Computed values

We ran r2SCAN+rVV10 on Be5P4F10 (P-4m2) and found that its average volume per atom is 14.5 Å³/atom.
When AsBi4Si23W12 (P4/nmm) is calculated with r2SCAN, the average volume per atom is 15.6 Å³/atom.